Simulation summary

HSE predicts that interstitial B in rhombohedral Sb2Te3 (R-3m) has a distance from the B atom to its nearest neighbour, Te (charge +3) of 2.26 Å and a distance from the B atom to its nearest neighbour, Te (charge +1) of 2.29 Å.
HSE predicts that the B_i defect in ZnTe (F-43m, cubic) (remark: this charge state isn't settled) has a distance from the B atom to its nearest neighbour, Te (charge +3) of 2.17 Å, a distance from the B atom to its nearest neighbour, Zn (charge +1) of 1.94 Å, a distance from the B atom to its nearest neighbour, Zn (charge 0) of 2.07 Å and a distance from the B atom to its nearest neighbour, Zn (charge -1) of 2.01 Å.